Simulation summary

- chalcopyrite CuBS2(101) on top of cubic Sc2O3(100): r2SCAN+rVV10 work of interfacial separation 1.40 J m⁻², d_min (film–substrate) 1.86 Å, potential step due to the interface dipole 1.38 eV
- A15 Nb3Au(110) on top of brownmillerite Ca2Al2O5(010): r2SCAN+rVV10 (remark: this method failed a lab check: work of separation) work of interfacial separation 2.33 J m⁻²